{"compound": "diamond cubic silicon(111) slab", "space_group": "Fd-3m, #227", "system": "9.4-Å-thick slab passivated with hydrogen", "method": "rSCAN", "ionisation energy [eV]": 5.00}
{"compound": "t-hafnia(100) slab", "system": "slab thickness = 3.6 Å", "method": "DFT (PBEsol)", "ionisation energy [eV]": 6.24}
{"compound": "tetragonal SrCaPBr(110) slab", "space_group": "P4/mmm, #123", "system": "slab thickness = 9.2 Å", "method": "DFT (r2SCAN)", "ionisation energy [eV]": 3.40}
{"compound": "rhombohedral boron nitride", "system": "two-dimensional crystal, 3-layer stack", "method": "rev-vdW-DF2", "remark": "doubtful", "ionisation energy [eV]": 5.77}
{"compound": "hexagonal MgCdZnTe3(10-10) slab", "space_group": "P6_3mc, #186", "system": "slab thickness = 7.7 Å", "method": "DFT-LDA", "ionisation energy [eV]": 5.57}
{"compound": "MgO", "system": "(10-10) film, about 12 Å thick, with Zn for the outermost Mg", "method": "DFT (PBE)", "ionisation energy [eV]": 5.74}
{"compound": "Sc3AlN4", "space_group": "C2/m", "system": "(010) surface, 4.6 Å film", "method": "r2SCAN+D3(BJ)", "ionisation energy [eV]": 3.64}
{"compound": "In6Te3SeS2", "system": "two-dimensional crystal", "method": "r2SCAN+D4", "remark": "doubtful", "ionisation energy [eV]": 5.87}
{"compound": "tetragonal ordered InP0.6As0.4(100) slab", "space_group": "I-4m2, #119", "system": "slab thickness = 4.3 Å", "method": "DFT (PBE)", "ionisation energy [eV]": 5.16}
{"compound": "rhombohedral gallium(II) sulfide", "space_group": "R-3m, #166", "system": "two-dimensional crystal, 1 monolayer", "method": "HSE06@PBE", "ionisation energy [eV]": 6.70, "expt.": "GaS (P63/mmc): ionisation energy 6.5 eV"}
{"compound": "Sb3GaSe4Te2", "system": "two-dimensional crystal", "method": "DFT (r2SCAN)", "remark": "doubtful", "ionisation energy [eV]": 5.06}
{"compound": "tetragonal ordered ZnS0.4Se0.6(100) slab", "space_group": "I-4m2, #119", "system": "slab thickness = 8.0 Å", "method": "PBE+D4", "ionisation energy [eV]": 5.69}
{"compound": "In2TeSe", "space_group": "Cm", "system": "sheet, 1 layer", "method": "PBE+D3(BJ)", "remark": "doubtful", "ionisation energy [eV]": 5.60}
{"compound": "monoclinic BiSb3Se2Te4", "space_group": "Pm, #6", "system": "two-dimensional crystal, 2-layer stack", "method": "rSCAN", "remark": "doubtful", "ionisation energy [eV]": 4.68}
{"compound": "β-gallium(III) oxide(100) slab", "system": "slab thickness = 17.7 Å", "method": "HSE06@PBE", "ionisation energy [eV]": 8.32}
{"compound": "wurtzite indium(III) nitride(11-20) slab", "space_group": "P6_3mc, #186", "system": "slab thickness = 3.5 Å", "method": "DFT (PBE)", "ionisation energy [eV]": 5.56}
{"compound": "orthorhombic CdHgZnTe3(010) slab", "space_group": "Imm2, #44", "system": "slab thickness = 4.5 Å", "method": "DFT (PBE)", "ionisation energy [eV]": 5.11}
{"compound": "tetragonal hafnium disulphide(110) slab", "space_group": "I-42d, #122", "system": "slab thickness = 5.8 Å", "method": "PBE0@PBE", "remark": "doubtful: the cells may differ in a second way, such as a distortion that only some of them made, so their differences needn't come from the stated change", "ionisation energy [eV]": 7.50}
{"compound": "rhombohedral Bi2SSe2", "space_group": "R-3m, #166", "system": "two-dimensional crystal, 3-layer stack", "method": "PBE+D3(BJ)", "ionisation energy [eV]": 5.49}
{"compound": "InGaSe2", "space_group": "P63mc", "system": "sheet, 1 layer", "method": "HSE06@PBE", "remark": "doubtful", "ionisation energy [eV]": 6.49}
{"compound": "orthorhombic LiAg2Br3(100) slab", "space_group": "Cmmm, #65", "system": "slab thickness = 8.4 Å", "method": "WC", "ionisation energy [eV]": 5.11}
{"compound": "LaLuO3", "space_group": "P21/m", "system": "(100) surface, 11.9 Å film", "method": "DFT (PBE)", "ionisation energy [eV]": 5.25}
{"compound": "orthorhombic NbVO5(100) slab", "space_group": "Pmn2_1, #31", "system": "slab thickness = 5.6 Å", "method": "DFT (PBE)", "ionisation energy [eV]": 7.25}
{"compound": "ordered Hf0.5Zr0.5Se0.75S1.25", "system": "two-dimensional crystal", "method": "hybrid DFT (HSE06)", "ionisation energy [eV]": 6.54}